Computed values

LiCo2Ge4 (R-3m, #166) by r2SCAN => enthalpy of formation -0.05 eV/atom
CaCo2B2 (P6_222, #180) by r2SCAN => enthalpy of formation -0.29 eV/atom
Rb2MgPdF6 (I4/mmm, #139) by r2SCAN+rVV10 => enthalpy of formation -2.82 eV/atom
Ag2TeSe2S (P21/c) by HSEsol => enthalpy of formation -0.06 eV/atom
Ru3Pd (P6_3/mmc, #194) by r2SCAN => enthalpy of formation 0.07 eV/atom
Ce2TcSi3 (P6/mmm, #191) by PBE => enthalpy of formation -0.64 eV/atom
VPO4·H2O (C2/c) by r2SCAN+U+rVV10 => enthalpy of formation -2.10 eV/atom
LuHSe (P6_3/mmc, #194) by HSEsol => enthalpy of formation -1.55 eV/atom